Calculated properties

hexagonal BN, boron vacancy defect (Vac_B), at the measured lattice, charge -3, atom: B with 3 N at 1.39 to 1.48 Å, 3.4 Å from the defect | r2SCAN | B Bader charge q (ground state): 2.19 e | defect-induced change in the Bader charge on boron: -0.03 e